First-principles data

## orthorhombic Ti-Mo compound TiMo in Cmmm, (0 1 0) facet, 9.3 Å thick film
PBEsol results
calculated E<sub>g</sub>: 0.00 eV

## arsenopyrite-type RuSbTe, (0 0 1) facet, 9.1 Å thick film
r²SCAN results
calculated E<sub>g</sub>: 0.00 eV
experiment: bulk RuSbTe (P21/c): band gap 0.5 eV

## Cd2SSe in P3m1, (11-20) surface, 8.6 Å film
PBE+D3(BJ) results
calculated E<sub>g</sub>: 1.70 eV

## In2SeS in Cm
HSE06@PBE results
calculated E<sub>g</sub>: 1.17 eV